{"compound": "the gas-phase dissociation SiH2(CO) → SiH(CO) + H", "method": "r2SCAN-D4//ωB97X-D3(BJ)", "remark": "not checked against measurements", "bond dissociation energy at 0 K [eV]": 2.84}
{"compound": "gas-phase BCl₂(NCO) fragmentation yielding BCl₂ and NCO", "method": "ωB97M-V//ωB97X-D3(BJ)", "remark": "not checked against measurements", "bond dissociation energy at 0 K [eV]": 5.75}
{"compound": "the gas-phase dissociation Si(O)HMe → Si(O)Me + H", "method": "B2GP-PLYP-D3(BJ)//ωB97X-D3(BJ)", "remark": "not checked against measurements", "bond dissociation energy at 0 K [eV]": 3.50}
{"compound": "gas-phase dissociation CF3OCF=CF2 → CF3O + C2F3", "system": "parent molecule: perfluoro(methyl vinyl ether)", "method": "B2GP-PLYP-D3(BJ)//ωB97X-D3(BJ)", "remark": "not checked against measurements", "bond dissociation energy at 0 K [eV]": 4.74}
{"compound": "the gas-phase dissociation WFCl2 → WFCl + Cl", "method": "PBE0-D3(BJ)//ωB97X-D3(BJ)", "remark": "not checked against measurements; includes a large, rough spin-orbit shift; a ground state's spin is unsure", "bond dissociation energy at 0 K [eV]": 4.47}
{"compound": "unimolecular decomposition of ZrOI₂(g) to ZrOI(g) and I(g)", "method": "ωB97M-V//ωB97X-D3(BJ)", "remark": "not checked against measurements", "bond dissociation energy at 0 K [eV]": 3.59}
{"compound": "gas-phase RhF(OH) fragmentation yielding RhF and OH", "method": "B2GP-PLYP-D3(BJ)//ωB97X-D3(BJ)", "remark": "not checked against measurements", "bond dissociation energy at 0 K [eV]": 3.40}
{"compound": "gas-phase dissociation Sn(vinyl)2 → Sn(vinyl) + C2H3", "method": "B2GP-PLYP-D3(BJ)//ωB97X-D3(BJ)", "remark": "not checked against measurements", "bond dissociation energy at 0 K [eV]": 2.83}
{"compound": "unimolecular decomposition of MoOCl(g) to MoCl(g) and O(g)", "method": "r2SCAN-D4//ωB97X-D3(BJ)", "remark": "not checked against measurements", "bond dissociation energy at 0 K [eV]": 6.29}
{"compound": "gas-phase dissociation IrCp(PMe3) → IrCp + PMe3", "method": "r2SCAN-D4//ωB97X-D3(BJ)", "remark": "not checked against measurements", "bond dissociation energy at 0 K [eV]": 3.06}
{"compound": "gas-phase dissociation SiH(OEt)3 → Si(OEt)3 + H", "method": "r2SCAN-D4//ωB97X-D3(BJ)", "remark": "not checked against measurements", "bond dissociation energy at 0 K [eV]": 3.90}
{"compound": "unimolecular decomposition of RuH₂F₂(g) to RuHF₂(g) and H(g)", "method": "ωB97M-V//ωB97X-D3(BJ)", "remark": "not checked against measurements", "bond dissociation energy at 0 K [eV]": 2.37}
{"compound": "unimolecular decomposition of Te(SiH₃)Cl(g) to Te(SiH₃)(g) and Cl(g)", "method": "ωB97M-V//ωB97X-D3(BJ)", "remark": "not checked against measurements", "bond dissociation energy at 0 K [eV]": 2.49}
{"compound": "gas-phase dissociation AsMe2 → AsMe + CH3", "method": "r2SCAN-D4//ωB97X-D3(BJ)", "remark": "not checked against measurements", "bond dissociation energy at 0 K [eV]": 2.39}
{"compound": "unimolecular decomposition of MoOF₃(g) to MoF₃(g) and O(g)", "method": "PBE0-D3(BJ)//ωB97X-D3(BJ)", "remark": "not checked against measurements", "bond dissociation energy at 0 K [eV]": 5.79}
{"compound": "the gas-phase dissociation GaMe(PH3) → Ga(PH3) + CH3", "method": "ωB97M-V//ωB97X-D3(BJ)", "remark": "not checked against measurements", "bond dissociation energy at 0 K [eV]": 2.63}